First-principles data

## Rb2CaSn2Se4(010) in C2/m, No. 12, 4.2 Å thick film
r²SCAN results
specific surface energy: 0.26 J/m2

## V3Se4(110) in C2/m, No. 12, 9.6 Å thick film
r²SCAN results
remark: not the ground state
specific surface energy: 0.78 J/m2

## Pt6Ga8Ge in R-3, (10-11) surface, 11.8 Å film
r²SCAN results
specific surface energy: 1.33 J/m2

## Sr2PdGe2 in C2/m, (010) surface, 6.6 Å film
LDA results
remark: doubtful: it includes the strain energy of another functional's geometry
specific surface energy: 1.09 J/m2

## CuBiS2(010) in Fdd2, No. 43, 9.7 Å thick film
GGA-PBEsol results
remark: doubtful: the cells may differ in a second way, such as a distortion that only some of them made, so their differences needn't come from the stated change
specific surface energy: 0.19 J/m2

## BaFe2H6 in P6/mmm, (10-11) surface, 9.2 Å film
HSE results
remark: doubtful: it includes the strain energy of another functional's geometry
specific surface energy: 0.48 J/m2

## Hf5Ru6Sn in Immm, (001) surface, 6.8 Å film
r2SCAN+SOC results
remark: doubtful: it includes the strain energy of another functional's geometry
specific surface energy: 2.77 J/m2

## LiC2HO2(010) in P-1, No. 2, 14.1 Å thick film
LDA results
remark: doubtful: it includes the strain energy of another functional's geometry
specific surface energy: 0.37 J/m2

## MgSc2Au2(100) in P4/mbm, No. 127, 19.1 Å thick film
BLYP results
remark: doubtful: it includes the strain energy of another functional's geometry
specific surface energy: 1.27 J/m2

## CsHgFCl2(010) in P21/m, No. 11, 9.0 Å thick film
GGA-PBEsol results
remark: doubtful: the cells may differ in a second way, such as a distortion that only some of them made, so their differences needn't come from the stated change
specific surface energy: 0.13 J/m2

## Hf2In5(100) in P4/mbm, No. 127, 15.3 Å thick film
WC results
remark: doubtful: it includes the strain energy of another functional's geometry
specific surface energy: 1.32 J/m2

## Ga3Bi(0001) in P63/mmc, No. 194, 9.2 Å thick film
LDA results
remark: doubtful: it includes the strain energy of another functional's geometry
specific surface energy: 0.53 J/m2

## PrZnSbO(100) in P4/nmm, No. 129, 6.1 Å thick film
SevenNet-0 (machine-learned potential) results
specific surface energy: 0.70 J/m2

## GaO (gallium(II) oxide) in Immm, No. 71, (100) facet, 9.8 Å thick film
GGA-PBEsol results
specific surface energy: 1.05 J/m2

## Mg2Tl(10-10) in P-62m, No. 189, 21.1 Å thick film
r2SCAN+D4 results
remark: doubtful: it includes the strain energy of another functional's geometry
specific surface energy: 0.72 J/m2

## Mg2Zn3S4Te(11-20) in R3m, No. 160, 3.9 Å thick film
r2SCAN+rVV10 results
remark: doubtful: it includes the strain energy of another functional's geometry
specific surface energy: 0.38 J/m2